Simulation summary

The (010) facet of orthorhombic CdP$_2$ (8.2 Å film) was studied in r2SCAN meta-GGA, where its specific surface energy equals 0.80 J/m^2. Within PET-OMat-S (machine-learned potential), ordered Mg$_{0.25}$Cd$_{0.5}$Zn$_{0.25}$S (I$\bar{4}$) is found to have a polycrystalline shear modulus in the Voigt-Reuss-Hill approximation of 21.55 GPa, a modulus of elasticity (Hill average) of 57.38 GPa, a C$_{11}$ of 74.13 GPa, a C$_{12}$ of 48.53 GPa, a C$_{13}$ of 48.04 GPa and a C$_{33}$ of 73.74 GPa.